{"formula": "ordered Hf0.5Ti0.5Si", "sg": "Pmc21", "case": "Mn on the Ti site (Mn_Ti), 1 in 8", "xc": "PBE", "lattice constant a [Å]": 3.715, "lattice constant b [Å]": 5.133, "lattice constant c [Å]": 6.747, "mean distance from the doped site to its 7 nearest neighbours [Å]": 2.671, "change in volume per atom [%]": -0.372}
{"formula": "Sn4Au", "sg": "C2/c", "xc": "PBEsol", "lattice constant a [Å]": 6.490, "lattice constant b [Å]": 11.76, "lattice constant c [Å]": 6.523}
{"formula": "InSe", "sg": "Pnnm", "xc": "PBE", "lattice constant a [Å]": 4.944, "lattice constant b [Å]": 11.12, "lattice constant c [Å]": 4.186, "density [g/cm³]": 5.594, "mean distance to the nearest neighbour [Å]": 2.675, "shortest distance between two atoms [Å]": 2.675, "experimental value": "InSe (phase not stated): density = 5.55 g/cm³"}
{"formula": "Sc3AlN4", "sg": "Cmmm", "case": "Ge substituting for N (next to 1 Al and 5 Sc), 1 in 16", "xc": "r2SCAN", "lattice constant a [Å]": 6.322, "lattice constant b [Å]": 8.978, "lattice constant c [Å]": 3.178, "mean distance from the doped site to its 6 nearest neighbours [Å]": 2.424, "change in volume per atom [%]": 5.190}